Computed values

| compound | space group | system | theory | remark | result |
|---|---|---|---|---|---|
| monoclinic C6 Si5 Sn1 | Pm, monoclinic | (001) plane strained biaxially by -1.5% | DFT (PBEsol) | doubtful | hole eff. mass (directional harmonic avg.) 0.571 m_e |
| hexagonal Mn1 Os1 Sn1 | P63/mmc, hexagonal | - | DFT (r2SCAN) | doubtful: it includes the strain energy of another functional's geometry | heat of formation 0.2 eV atom⁻¹ |
| tetragonal Cl2 F1 Li3 | I4/mmm, tetragonal | - | PBE+D3(BJ) | doubtful | hole eff. mass (directional harmonic avg.) 1.063 m_e |
| trigonal C6 Si5 Ti1 | P3m1, trigonal | - | PET-OMat-S (machine-learned potential) | - | mean atomic volume 11 Å3/atom |